First-principles data

At the RPBE on r2SCAN geometries level, Fe substituting for W at the (112) coherent twin boundary in W (Im-3m, #229) (remark: not checked against measurements) shows a segregation energy (on the site nearest the fault plane, negative if bound) of 0.079 eV and a segregation energy (on the lowest site near the fault, negative if bound) of -0.309 eV.
At the RPBE on r2SCAN geometries level, N_i at the I2 fault lying in the (0001) plane in Hf (P6_3/mmc, #194) (remark: not checked against measurements) shows a segregation energy (on the lowest site in the fault, negative if bound) of -0.006 eV.
According to PBEsol on rescaled r2SCAN geometries (VASP), O on N's site at the intrinsic stacking fault on (111) in AlN (F-43m) (charge +1) (remark: not checked against measurements; uncertain by about 0.02 eV from the potential step across the fault) has a segregation energy (on the site nearest the fault plane, negative if bound, from the side of the polar fault on which the guest's energy is lower) of 0.315 eV and a segregation energy (on the lowest site near the fault, negative if bound, from the side of the polar fault on which the guest's energy is lower) of 0.004 eV.
According to HSE06 on r2SCAN geometries (VASP), Zn substituting for B at the (111) coherent twin boundary in BAs (F-43m, #216) (a rotation twin, charge -1) (remark: not checked against measurements; uncertain by about 0.005 eV from the potential step across the fault) has a segregation energy (on the site nearest the fault plane, negative if bound, from the side of the polar fault on which the guest's energy is lower) of -0.089 eV.
At the RPBE on r2SCAN geometries level, Ti on Ru's site at the top of the slip by [001] on (110) in RuAl (Pm-3m) (remark: not checked against measurements; the reference site may not be converged; the straight path's top, though a path that relaxes sideways is lower) shows a segregation energy (on the site nearest the fault plane, negative if bound) of -0.165 eV and a segregation energy (on the site near the fault that is lowest in r2SCAN, but not in this method, negative if bound) of -0.103 eV.
At the RPBE on rescaled rev-vdW-DF2 geometries level, Nb in place of one Ni atom 0.7 Å below the Ni-terminated δ-Ni2Si(100) surface (axes b < a < c) (remark: the same calculation in rev-vdW-DF2 missed its lab check on pure metals; a host atom moved far off its site; reference state: a whole plane shifted sideways, so it may depend on the slab's size) shows a segregation energy (from the like site 3.8 Å deep, negative if this site is favored) of 0.15 eV.
According to PBEsol on r2SCAN geometries, Cr substituting for Mo at the (112) coherent twin boundary in Mo (Im-3m, #229) (remark: not checked against measurements; the guest's magnetic state differs between sites; this method finds another magnetic state) has a segregation energy (on the lowest site near the fault, negative if bound) of -0.054 eV.
According to PBEsol on r2SCAN geometries, La substituting for Pt at the unstable stacking fault for 1/6[11-2] slip on (111) in Pt (Fm-3m, #225) (remark: not checked against measurements) has a segregation energy (on the site nearest the fault plane, negative if bound) of -0.465 eV.
At the BEEF-vdW on rescaled rev-vdW-DF2 geometries level, H in place of one Ti atom 0.2 Å below the TiN(100) surface (H sits at the side of the vacancy, whose formation is included) (remark: the same calculation in rev-vdW-DF2 missed its lab check on pure metals; reference state: run without spin, though it may be magnetic) shows a segregation energy (from the like site 4.2 Å deep, negative if this site is favored) of -0.38 eV.
At the HSE06 on r2SCAN geometries (VASP) level, manganese replacing indium at the intrinsic stacking fault on the (111) plane in InP (F-43m, #216) (charge -1) (remark: not checked against measurements; uncertain by about 0.005 eV from the potential step across the fault) shows a segregation energy (on the site nearest the fault plane, negative if bound, from the side of the polar fault on which the guest's energy is lower) of 0.015 eV and a segregation energy (on the lowest site near the fault, negative if bound, from the side of the polar fault on which the guest's energy is lower) of -0.003 eV.
According to BEEF-vdW on rescaled rev-vdW-DF2 geometries, Mg substituted for one N atom 2.4 Å below the N-terminated ε-TaN(10-11) surface (Mg relaxes off the site) (remark: the same calculation in rev-vdW-DF2 missed its lab check on pure metals; metastable, as the impurity lies over 1 eV lower away from the site; reference state: metastable, as a structure with a displaced host atom lies over 1 eV lower) has a segregation energy (from the like site 4.8 Å deep, negative if this site is favored) of -1.78 eV.
According to BEEF-vdW on rescaled rev-vdW-DF2 geometries, a substitutional Co atom in the top layer of Ru(10-11) (remark: the same calculation in rev-vdW-DF2 missed its lab check on pure metals; reference state: a lower magnetic state may have been missed) has a segregation energy (from the like site 4.4 Å deep, negative if this site is favored) of -0.35 eV.
According to BEEF-vdW on rescaled rev-vdW-DF2 geometries, C in place of one Al atom 2.9 Å below the Al-terminated NiAl(100) surface (remark: the same calculation in rev-vdW-DF2 missed its lab check on pure metals; metastable, as a structure with a displaced host atom lies lower; reference state: a host atom moved far off its site; reference state: metastable, as a structure with a displaced host atom lies lower) has a segregation energy (from the like site 5.7 Å deep, negative if this site is favored) of -0.37 eV.
According to r2SCAN (VASP), O_Se at the (0001) I2 stacking fault in CdSe (P6_3mc, #186) (charge 0) (remark: not checked against measurements) has a segregation energy (on the site nearest the fault plane, negative if bound) of 0.022 eV, a segregation energy (on the lowest site near the fault, negative if bound) of -0.002 eV and a change in the fault energy per 1% of sites (of the Se sites, estimated for a dilute random solution) of 0.2 mJ/m².
At the RPBE on r2SCAN geometries level, F_i at the I2 fault lying in the (0001) plane in Zr (P6_3/mmc, #194) (remark: not checked against measurements) shows a segregation energy (on the lowest site in the fault, negative if bound) of -0.137 eV.
According to BEEF-vdW on rescaled rev-vdW-DF2 geometries, the Sc_Si antisite 2.1 Å below the Sc-terminated ScSi(010) surface (axes c < a < b, Sc relaxes off the site) (remark: the same calculation in rev-vdW-DF2 missed its lab check on pure metals; a host atom moved far off its site; reference state: run without spin, though it may be magnetic) has a segregation energy (from the like site 5.4 Å deep, negative if this site is favored) of -0.24 eV.